At the DD-r²SCAN level, a technetium-on-zinc substitution in zincite (zinc monoxide) (lowest-energy configuration for each charge state) (remark: not checked against measurements) shows a ΔV_rel (q = +3, E_F = E_V) of 16.2 Å³, a relaxation volume of the defect with charge +3, electron chemical potential at the CBM of 23.6 Å³, a sensitivity of the defect formation energy to biaxial tensile strain in the (001) plane, charge state +3, electron chemical potential at the VBM of -261 meV/% and a formation energy change per unit tensile strain under [100] uniaxial stress, q = +3, E_F at the valence band maximum of -71 meV/%. According to DD-r²SCAN, gallium on the arsenic site paired with a magnesium-on-gallium substitution in cubic gallium monoarsenide (lowest-energy configuration for each charge state) has a ΔV_rel (q = +3, E_F = E_V) of 22.6 Å³, a relaxation volume of the defect with charge +3, electron chemical potential at the CBM of 77.4 Å³, a sensitivity of the defect formation energy to biaxial tensile strain in the (001) plane, charge state +3, electron chemical potential at the VBM of -121 meV/%, a lowest slope of formation energy vs. tensile strain among defect orientations, uniaxial stress along [110], charge +3, Fermi level at the valence band maximum of -60 meV/% and an upper limit over orientations of the formation energy vs. tensile strain slope, uniaxial stress along [110], charge +3, Fermi energy at the valence band edge of -59 meV/%. According to DD-r²SCAN, B on Ge's site next to Sb on Ge's site in diamond-cubic Ge in Fd-3m (in its lowest form at each charge) has an Ω_rel at q = 0 of -10.6 Å³, a slope of the defect formation energy versus biaxial strain in the (001) plane (tensile positive) for charge state 0 of 63 meV/%, a dE_f/dε for uniaxial stress ∥ [110] (ε > 0 in tension, q = 0, min. over orientations) of 27 meV/% and a highest slope of formation energy vs. tensile strain among defect orientations, uniaxial stress along [110], charge 0 of 35 meV/%. At the HSE06 level, a lead-on-zinc substitution in zinc blende ZnS in #216 (lowest-energy configuration for each charge state) (remark: not checked against measurements) shows a ΔV_rel (q = +2, E_F = E_V) of 22.5 Å³, a relaxation volume of the defect with charge +2, electron chemical potential at the CBM of 42.8 Å³, a sensitivity of the defect formation energy to biaxial tensile strain in the (001) plane, charge state +2, electron chemical potential at the VBM of -87 meV/% and a formation energy change per unit tensile strain under [110] uniaxial stress, q = +2, E_F at the valence band maximum of -44 meV/%. At the r2SCAN level, a magnesium-on-aluminum substitution paired with a zinc-on-aluminum substitution in α-aluminum(III) oxide in #167 (lowest-energy configuration for each charge state) (remark: not checked against measurements) shows a ΔV_rel (q = +1, E_F = E_V) of 8.5 Å³ and a relaxation volume of the defect with charge +1, electron chemical potential at the CBM of 16.4 Å³. At the HSE06 level, Y on Zr's site next to a vacancy of O in ZrSiO4 in I41/amd (in its lowest form at each charge) (remark: not checked against measurements) shows a ΔV_rel (q = -1, E_F = E_V) of 4.4 Å³, a relaxation volume of the defect with charge -1, electron chemical potential at the CBM of 0.0 Å³, a sensitivity of the defect formation energy to biaxial tensile strain in the (001) plane, charge state -1, electron chemical potential at the VBM of -82 meV/%, a lowest slope of formation energy vs. tensile strain among defect orientations, uniaxial stress along [100], charge -1, Fermi level at the valence band maximum of -52 meV/% and an upper limit over orientations of the formation energy vs. tensile strain slope, uniaxial stress along [100], charge -1, Fermi energy at the valence band edge of -26 meV/%. At the DD-r²SCAN level, a titanium-on-hafnium substitution paired with a lithium interstitial in monoclinic hafnium(IV) oxide (lowest-energy configuration for each charge state) (remark: not checked against measurements) shows a ΔV_rel (q = -1, E_F = E_V) of 5.0 Å³ and a relaxation volume of the defect with charge -1, electron chemical potential at the CBM of 3.7 Å³. At the r2SCAN level, an aluminum-on-hafnium substitution paired with a titanium-on-hafnium substitution in hafnium zirconate in #7 (atomically ordered alloy, global-minimum geometry for each charge state q) (remark: not checked against measurements) shows a ΔV_rel (q = -2, E_F = E_V) of -0.2 Å³ and a relaxation volume of the defect with charge -2, electron chemical potential at the CBM of -4.3 Å³. According to PBEsol, a palladium-on-tantalum substitution in B1 tantalum(IV) carbide (remark: not checked against measurements) has a trace of the relaxation volume tensor of 1.0 Å³, a slope of the defect formation energy versus biaxial strain in the (001) plane (tensile positive) of -37 meV/% and a slope of defect formation energy vs. axial tensile strain, uniaxial stress in the [100] direction of -16 meV/%. At the HSE06 level, Sb on Zn's site in ZnTe in F-43m (in its lowest form at each charge) (remark: not checked against measurements) shows a ΔV_rel (q = +2, E_F = E_V) of 31.1 Å³, a relaxation volume of the defect with charge +2, electron chemical potential at the CBM of 66.1 Å³, a sensitivity of the defect formation energy to biaxial tensile strain in the (001) plane, charge state +2, electron chemical potential at the VBM of -86 meV/% and a formation energy change per unit tensile strain under [110] uniaxial stress, q = +2, E_F at the valence band maximum of -42 meV/%. At the r2SCAN level, Cl trapped at a vacancy of Mo in MoSi2 in I4/mmm (Cl next to 5 Si) (remark: rough, from a coarse k-mesh) shows a trace of the relaxation volume tensor of 9.4 Å³. At the DD-r²SCAN level, a zirconium-on-silicon substitution paired with a lithium interstitial in alpha-quartz silicon(IV) oxide in #154 (lowest-energy configuration for each charge state) (remark: not checked against measurements) shows a ΔV_rel (q = +1, E_F = E_V) of 22.8 Å³, a relaxation volume of the defect with charge +1, electron chemical potential at the CBM of 43.5 Å³, a sensitivity of the defect formation energy to biaxial tensile strain in the (001) plane, charge state +1, electron chemical potential at the VBM of -113 meV/%, a lowest slope of formation energy vs. tensile strain among defect orientations, uniaxial stress along [100], charge +1, Fermi level at the valence band maximum of -88 meV/% and an upper limit over orientations of the formation energy vs. tensile strain slope, uniaxial stress along [100], charge +1, Fermi energy at the valence band edge of 31 meV/%. At the r2SCAN level, interstitial O in ZrN in Fm-3m (most stable site, O next to 4 Zr and 4 N) (remark: rough, from a coarse k-mesh) shows a trace of the relaxation volume tensor of 11.1 Å³. At the HSE06 level, a zinc-on-aluminum substitution in rhombohedral lanthanum aluminium oxide (lowest-energy configuration for each charge state) (remark: rough, as the host's stress is far from linear; not checked against measurements) shows a ΔV_rel (q = -1, E_F = E_V) of 9.7 Å³, a relaxation volume of the defect with charge -1, electron chemical potential at the CBM of 11.2 Å³, a sensitivity of the defect formation energy to biaxial tensile strain in the (001) plane, charge state -1, electron chemical potential at the VBM of -205 meV/% and a formation energy change per unit tensile strain under [100] uniaxial stress, q = -1, E_F at the valence band maximum of -45 meV/%. According to HSE06, an arsenic-on-silicon substitution paired with a sulfur-on-carbon substitution in 4H-carborundum in #186 (lowest-energy configuration for each charge state) (remark: not checked against measurements) has a ΔV_rel (q = +1, E_F = E_V) of 14.4 Å³, a relaxation volume of the defect with charge +1, electron chemical potential at the CBM of 14.8 Å³, a sensitivity of the defect formation energy to biaxial tensile strain in the (001) plane, charge state +1, electron chemical potential at the VBM of -365 meV/% and a formation energy change per unit tensile strain under [100] uniaxial stress, q = +1, E_F at the valence band maximum of -144 meV/%. At the DD-r²SCAN level, a zinc-on-gallium substitution paired with an arsenic vacancy in CuAu-type InGaAs2 (atomically ordered alloy, global-minimum geometry for each charge state q) (remark: not checked against measurements) shows a ΔV_rel (q = +2, E_F = E_V) of 22.5 Å³, a relaxation volume of the defect with charge +2, electron chemical potential at the CBM of 54.4 Å³, a sensitivity of the defect formation energy to biaxial tensile strain in the (001) plane, charge state +2, electron chemical potential at the VBM of -172 meV/%, a formation energy change per unit tensile strain under uniaxial stress along [100] (tetragonal axes), lowest value over orientations, q = +2, E_F at the valence band maximum of -113 meV/% and a max. dE_f/dε over orientations (uniaxial stress ∥ [100], tetragonal cell, tensile ε > 0, q = +2, E_F = E_VBM) of -56 meV/%.